Simulation summary

Compound  Theory  Remark  E(substitutional Ta) − E(most stable Ta state there) [eV]  Energy of the Ta_Rh–V_Rh pair relative to the most stable Ta state there [eV]
grain boundary diffusion of Ta along the Σ3(111)[1-10] symmetric tilt boundary of fcc Rh  RPBE  the same calculation in r2SCAN missed its lab check  0.00  1.35